DFT results

Compound  Symmetry  System  Theory  Remark  Work function [eV]
cubic BeCoFeSi (110)  F-43m, no. 216  thickness t = 7.5 Å  DFT (LDA)  doubtful  5.2
hexagonal Mn3Sn (0001)  P6_3/mmc, no. 194  thickness t = 4.2 Å  DFT-PBEsol  -  4.5
indium (In)  -  film with its surfaces parallel to the (001) planes, ~13 Å thick, outermost In replaced by Sn  DFT-PBE  -  3.9
HfTiSi2  Pmn21  (100) surface, 3.7 Å film  DFT-PBEsol  -  4.2